A15 V3Si [Pm-3n], Hf_V, 1 in 24
functional: optB88-vdW
near-Fermi-level density of states (DOS, window half-width ≈ 0.4 eV): 1.249 states/eV per atom

CuAl [P4/mmm]
functional: DFT (PBEsol)
near-Fermi-level density of states (DOS, window half-width ≈ 0.4 eV): 0.303 states/eV per atom
intraband plasma frequency ωp (isotropic average): 8.046 eV
basal-plane Drude plasma energy ħω_p: 7.468 eV
intraband plasma frequency ωp (E ∥ c): 9.093 eV
bulk resistivity × MFP, directional mean: 8.206 10⁻¹⁶ Ω m²
basal-plane ρλ: 9.430 10⁻¹⁶ Ω m²

fcc Ag, neutral C_i, 27-atom cell
functional: DFT (r2SCAN)
remark: doubtful
near-Fermi-level density of states (DOS, window half-width ≈ 0.4 eV): 0.298 states/eV per atom

hP12-WB2 [P63/mmc]
functional: r²SCAN+rVV10
near-Fermi-level density of states (DOS, window half-width ≈ 0.4 eV): 0.261 states/eV per atom

Ti4CN3 [R-3m]
functional: DFT (r2SCAN)
near-Fermi-level density of states (DOS, window half-width ≈ 0.4 eV): 0.350 states/eV per atom

WSiC2 [P3m1], under -0.5% of biaxial strain in the (0001) plane (on the ordered crystal's own axes)
functional: DFT (PBE)
near-Fermi-level density of states (DOS, window half-width ≈ 0.4 eV): 0.336 states/eV per atom

L12 NbCo3 [Pm-3m], Ta substituting for Nb, 1 in 8
functional: DFT (r2SCAN)
near-Fermi-level density of states (DOS, window half-width ≈ 0.4 eV): 0.835 states/eV per atom

Ti3ZrN4 [Cmmm]
functional: rSCAN
near-Fermi-level density of states (DOS, window half-width ≈ 0.4 eV): 0.392 states/eV per atom

Co4Fe3 [I4mm]
functional: DFT (PBE)
near-Fermi-level density of states (DOS, window half-width ≈ 0.4 eV): 0.869 states/eV per atom
spin polarization near the Fermi level: -62.65 %
largest atomic spin magnetic moment: 2.698 μB

MnS2 [Pa-3]
functional: DFT (r2SCAN)
near-Fermi-level density of states (DOS, window half-width ≈ 0.4 eV): 0.187 states/eV per atom
spin polarization near the Fermi level: -86.40 %
largest atomic spin magnetic moment: 1.177 μB
experiment: MnS2 (pyrite, Pa-3): ordered moment = 5 μB (for Mn)

Cd3SSe2 [P-3m1], Sb_S, 1 in 4
functional: DFT (r2SCAN)
remark: doubtful: the average over energy may be far from the value at the Fermi level itself, and can even change the other way
near-Fermi-level density of states (DOS, window half-width ≈ 0.4 eV): 0.240 states/eV per atom

Ge5Si2C [P3m1], In_Ge (site 4 of 5), 5% In
functional: DFT (r2SCAN)
near-Fermi-level density of states (DOS, window half-width ≈ 0.4 eV): 0.112 states/eV per atom

AlLaGe [I41md]
functional: DFT (r2SCAN)
near-Fermi-level density of states (DOS, window half-width ≈ 0.4 eV): 0.268 states/eV per atom

BiInIr [F-43m], Sb_Bi, 1 in 8
functional: TPSS
near-Fermi-level density of states (DOS, window half-width ≈ 0.4 eV): 0.479 states/eV per atom

SiC [I4/mmm], neutral V_C, under +2% of biaxial strain in the (001) plane, 32-atom cell
functional: vdW-DF-cx
near-Fermi-level density of states (DOS, window half-width ≈ 0.4 eV): 0.115 states/eV per atom

VNbTa4N6 [P3]
functional: SCAN
near-Fermi-level density of states (DOS, window half-width ≈ 0.4 eV): 0.163 states/eV per atom
mixing energy relative to Ta5VN6 and Nb5VN6 in the P-6 structure: -0.339 meV atom⁻¹

GaTh2 [I4/mcm], Zn_Ga, 1 in 8
functional: DFT (r2SCAN)
near-Fermi-level density of states (DOS, window half-width ≈ 0.4 eV): 0.979 states/eV per atom

PbTaSe2 [P-6m2]
functional: SCAN
remark: doubtful
near-Fermi-level density of states (DOS, window half-width ≈ 0.4 eV): 0.372 states/eV per atom

IrTiO4 [Cmmm], neutral Ti_Ir, 24-atom cell
functional: DFT (PBEsol)
near-Fermi-level density of states (DOS, window half-width ≈ 0.4 eV): 0.336 states/eV per atom

Ni2B [I4/mcm], Ga_B, 12.5% Ga
functional: WC
near-Fermi-level density of states (DOS, window half-width ≈ 0.4 eV): 0.692 states/eV per atom

RuCuAl4 [I422], neutral Cu vacancy, 24-atom cell
functional: DFT (PBEsol)
near-Fermi-level density of states (DOS, window half-width ≈ 0.4 eV): 0.509 states/eV per atom

Ni3CoSi8 [Pm-3m]
functional: MS2
near-Fermi-level density of states (DOS, window half-width ≈ 0.4 eV): 0.173 states/eV per atom

NbHf3N4 [Pm-3m]
functional: DFT-LDA
near-Fermi-level density of states (DOS, window half-width ≈ 0.4 eV): 0.387 states/eV per atom

YAlSi [Cmcm], neutral Al-on-Y antisite, 36-atom cell
functional: DFT-LDA
near-Fermi-level density of states (DOS, window half-width ≈ 0.4 eV): 0.350 states/eV per atom

Pt2Pd2GeSi3 [Pm]
functional: DFT (PBE)
near-Fermi-level density of states (DOS, window half-width ≈ 0.4 eV): 0.258 states/eV per atom

HfZrCN [R3m], neutral Hf vacancy, 28-atom cell
functional: DFT (PBEsol)
near-Fermi-level density of states (DOS, window half-width ≈ 0.4 eV): 0.171 states/eV per atom

BiAu2 [Fd-3m], neutral V_Au, 24-atom cell
functional: DFT (PBE)
remark: doubtful
near-Fermi-level density of states (DOS, window half-width ≈ 0.4 eV): 0.288 states/eV per atom

Nb [Im-3m], Zr substituting for Nb, 1 in 32
functional: DFT-LDA
remark: doubtful
near-Fermi-level density of states (DOS, window half-width ≈ 0.4 eV): 1.327 states/eV per atom

Al2NiCo [P4/mmm]
functional: PW91
near-Fermi-level density of states (DOS, window half-width ≈ 0.4 eV): 0.544 states/eV per atom

Al5NiPt2Ru2 [P4mm]
functional: DFT (PBEsol)
near-Fermi-level density of states (DOS, window half-width ≈ 0.4 eV): 0.429 states/eV per atom

Hf2S [P63/mmc], under -0.8% of biaxial strain in the (0001) plane
functional: DFT (PBEsol)
near-Fermi-level density of states (DOS, window half-width ≈ 0.4 eV): 0.438 states/eV per atom

Ti3HfN4 [C2/m], O_N (next to 2 Hf and 4 Ti), 6.25% O
functional: DFT (r2SCAN)
near-Fermi-level density of states (DOS, window half-width ≈ 0.4 eV): 0.391 states/eV per atom